Calculated properties

## Ca2CoPt3Si4 (P-4m2, No. 115), neutral Co on the Si site (site 2 of 3), 30-atom supercell, elemental reference states
MACE-MPA-0 (machine-learned potential) results
formation energy: 1.0 eV

## (001) Ba8AuIn2 surface (C2/m, No. 12), 15.1 Å thick layer
hybrid DFT (HSE06) results
remark: doubtful: the cells may differ in a second way, such as a distortion that only some of them made, so their differences needn't come from the stated change
work function: 2.1 eV

## NbMoS2Se2 (Pm), neutral S vacancy (site 1 of 4), 24-atom cell
GFN1-xTB (tight binding) results
remark: doubtful: it relaxed to a cell whose proportions differ from the given one's by over 8%
density of states within about 0.4 eV of the Fermi level: 0.666 states/eV per atom

## cubic BaZrO3, La dopant on a Zr site, 1 of 8 replaced
optB88-vdW results
remark: doubtful: it includes the strain energy of another functional's geometry
substitution energy: 4.4 eV

## ZnCdAc4O8 (Cmmm, No. 65)
DFT (r2SCAN) results
remark: doubtful
hole mass (harmonic mean over directions): 0.653 m_e

## YIrSi3 (I4mm, No. 107), As dopant on a Si site (5-fold site), 1 of 15 replaced
r2SCAN+D3(BJ)+SOC results
remark: doubtful: it includes the strain energy of another functional's geometry
substitution energy: 0.2 eV

## Mg2VO4 (Fd-3m), Ta substituting for Mg, 1 in 8
DFT (r2SCAN) results
density of states within about 0.4 eV of the Fermi level: 0.208 states/eV per atom
spin polarisation near the Fermi level: 100 %
net spin moment of the cell: 7 μB
largest spin moment on one atom: 1.520 μB

## (100) Cs4RhO4 surface (I4/m, No. 87), 8.6 Å thick layer
hybrid DFT (HSE06) results
remark: not the ground state
electron affinity: 1.0 eV

## (100) FrK2NbO4 surface (I-42m, No. 121), 16.2 Å thick layer
DFT (r2SCAN) results
electron affinity: 2.0 eV

## Fe2Co3Pd3 (P-4m2, No. 115)
DFT (PBEsol) results
density of states within about 0.4 eV of the Fermi level: 0.846 states/eV per atom
spin polarisation near the Fermi level: -55.43 %
largest spin moment on one atom: 3.047 μB

## Zr2Hf2S6TeSe (Cm)
TM results
remark: doubtful: it includes the strain energy of another functional's geometry
formation energy: -1.5 eV/atom

## (010) Bi3PS3 surface (P2_1/m, No. 11), 6.1 Å thick layer
DFT (r2SCAN) results
work function: 4.7 eV

## PdIn (Pm-3m, No. 221), Ca dopant on a Pd site, 1 of 16 replaced
TM results
density of states within about 0.4 eV of the Fermi level: 0.373 states/eV per atom

## Au4Ag3Bi (Pmma, No. 51), neutral Au on the Ag site (site 1 of 3), 32-atom supercell
SCAN+rVV10 results
remark: doubtful
density of states within about 0.4 eV of the Fermi level: 0.268 states/eV per atom

## NaSrAs (F-43m, No. 216)
SOGGA results
lowest optical phonon at the zone centre (negative if imaginary): 149.6 cm⁻¹
mean electronic relative permittivity: 6.675
long-wavelength refractive index (mean over directions): 2.583
birefringence (extraordinary less ordinary index): 0.000

## Pd9AuSn2 (P4/mmm, No. 123)
hybrid DFT (HSE06) results
density of states within about 0.4 eV of the Fermi level: 0.503 states/eV per atom

## Mg2Zn4Se4STe (Cm, No. 8)
DFT (r2SCAN) results
calculated band gap: 1.5 eV

## PtAu2Zn (P4mm, No. 99)
DFT (PBEsol) results
elastic constant C33: 198.7 GPa
elastic constant C44: 50.29 GPa
Poisson's ratio (Hill average): 0.397

## Mn3P (Cmcm, No. 63)
DFT (r2SCAN) results
remark: not the ground state
lattice constant a: 3.533 Å
lattice constant b: 16.25 Å
lattice constant c: 3.614 Å
density: 6.267 g/cm³
mean distance to the nearest neighbour: 2.381 Å
shortest distance between two atoms: 2.369 Å
experiment: Mn3P (I-4): density = 6.7 g/cm³

## Ti3Rh6FeCo2 (C2/m, No. 12)
BLYP results
remark: not the ground state
calculated band gap: 0.0 eV

## MgAuP (P3m1)
DFT (PBEsol) results
bulk modulus: 78 GPa

## TiCuAl2 (R-3m)
DFT (PBEsol) results
density of states within about 0.2 eV of the Fermi level: 0.760 states/eV per atom

## TaCu2Al (P4mm), (110) surface, 8.0 Å film
HISS results
calculated band gap: 0.0 eV

## (010) Ta5Pt surface (Cmmm, No. 65), 6.7 Å thick layer
r2SCAN+D3(BJ)-ATM results
work function: 4.7 eV

## W2N3 (P63/mmc)
SCAN+rVV10 results
density of states within about 0.4 eV of the Fermi level: 0.350 states/eV per atom

## Cu2GaAlS2Se2 (C2), Cl substituting for S, 25% Cl
hybrid DFT (HSE06) results
calculated widest gap near the Fermi level: 0.664 eV
calculated gap between filled and empty levels: 0.383 eV
net spin moment of the cell: 0.998 μB
largest spin moment on one atom: 0.307 μB

## Ag4Al3 (R3, No. 146), neutral Ag on the Al site, Ag-rich limit, 28-atom supercell
DFT (PBEsol) results
formation energy: -0.4 eV

## (101) CaPt2GaSn surface (P4/nmm, No. 129), 7.9 Å thick layer
rVV10 results
density of states within about 0.2 eV of the Fermi level: 0.513 states/eV per atom

## La2Pd4P3 (C2, No. 5), neutral P on the Pd site (4-fold site), 36-atom supercell
hybrid DFT (HSE06) results
density of states within about 0.4 eV of the Fermi level: 0.205 states/eV per atom

## Cs5AuAs2 (R-3m, No. 166)
DFT (PBEsol) results
electron effective mass: 0.45 m_e

## (0001) Ta3Mo4 surface (R-3m, No. 166), 19.5 Å thick layer
SCAN+rVV10 results
work function: 4.0 eV

## MgSc3Fe8 (R3m, No. 160), neutral Sc vacancy (next to 12 Fe and 4 Sc), 36-atom supercell, elemental reference states
DFT (PBEsol) results
formation energy: 3.8 eV